Computed values

SrZrO3 (perovskite, 8 f.u.) with 1 Mg-for-Zr and 1 W-for-Zr substitutions (lowest-energy config. found, stress = 0, SG P-1, pseudocubic a ≤ b ≤ c) was studied in PBEsol on r2SCAN+rVV10 geometries (remark: not checked against measurements), where its average a-axis dynamical effective charge of strontium equals 2.52 e, its mean Sr BEC along b equals 2.54 e, its Born effective charge along c averaged over all Sr ions equals 2.51 e, its average a-axis dynamical effective charge of zirconium equals 5.85 e, its mean Zr BEC along b equals 5.84 e and its Born effective charge along c averaged over all Zr ions equals 5.95 e.